DFT results

RbAg3Sb2 (20-1) surface [No. 12]; r²SCAN; surface energy: 0.39 J/m²
chalcopyrite-type CuPN2 (213) surface; r²SCAN+rVV10 (remark: may be polar); surface energy: 1.89 J/m²
Cu2CdIn2Se5 [Cm], (010) surface; r²SCAN+rVV10; surface energy: 0.57 J/m²
ScIr3B (111) surface [No. 221]; r²SCAN+rVV10; surface energy: 2.48 J/m²
YZr3O (211) surface [No. 221]; r²SCAN; surface energy: 1.39 J/m²
Ca2ScPt7As3 (118) surface [No. 119]; r²SCAN+rVV10; surface energy: 1.44 J/m²
Pd5B2 [C2/c], (310) surface; RPBE; surface energy: 1.20 J/m²
UV2O6 (10-12) surface [No. 162]; r²SCAN; surface energy: 1.11 J/m²
Sc3Si5 (20-21) surface [No. 189]; GGA-PBEsol; surface energy: 1.34 J/m²
CdGeO3 (11-1) surface [No. 15]; r²SCAN; surface energy: 0.87 J/m²
Ti2IrGa3 (10-13) surface [No. 194]; r²SCAN; surface energy: 1.75 J/m²
NaSbBr4 (010) surface [No. 13]; r²SCAN+rVV10; surface energy: 0.15 J/m²
Fe12GaSi3 (11-20) surface [No. 166]; r²SCAN; surface energy: 2.03 J/m²
Rh [Fm-3m], (331) surface; r²SCAN; surface energy: 2.60 J/m²
Ca2AgInTe4 (102) surface [No. 121]; r²SCAN+rVV10; surface energy: 0.40 J/m²
Ti4VSi3 (10-11) surface [No. 162]; r²SCAN; surface energy: 2.39 J/m²
CeIr3 (01-15) surface [No. 166]; r²SCAN; surface energy: 2.06 J/m²
ScSb15Br48 (31-1) surface [No. 8]; r²SCAN+rVV10 (remark: perhaps lowered by a distortion); surface energy: 0.17 J/m²
CaIrIn2 (010) surface [No. 63]; r²SCAN; surface energy: 0.79 J/m²
CaLaGa3OS6 (010) surface [No. 35]; r²SCAN; surface energy: 0.67 J/m²
Ti2MoIn (001) surface [No. 123]; r²SCAN; surface energy: 1.60 J/m²
SnGe2Si [I-42d], (100) surface; r²SCAN; surface energy: 1.00 J/m²
MgCoAl2 [Cmcm], (010) surface, no spin; r²SCAN; surface energy: 1.03 J/m²
Li2BaTe2 (001) surface [No. 139]; r²SCAN; surface energy: 0.50 J/m²